{"formula": "Nb4N3", "sg": "I4/mmm", "case": "Fe migration by the interstitial mechanism", "xc": "r2SCAN meta-GGA", "Bader charge on Fe at the saddle point [e]": 0.02, "local magnetic moment on Fe in the transition state [μB]": 0, "saddle-point relaxation volume [Å3]": 18.0, "nearest iron-nitrogen distance at the transition state [Å]": 1.83, "nearest iron-niobium distance at the transition state [Å]": 2.03}
{"formula": "molybdenum monocarbide (MoC)", "sg": "P-6m2", "case": "Fe diffusing interstitially", "xc": "r2SCAN meta-GGA", "Bader charge on Fe at the saddle point [e]": 0.04, "local magnetic moment on Fe in the transition state [μB]": 1.43, "saddle-point relaxation volume [Å3]": 12.8, "nearest iron-carbon distance at the transition state [Å]": 1.92, "nearest iron-molybdenum distance at the transition state [Å]": 2.26}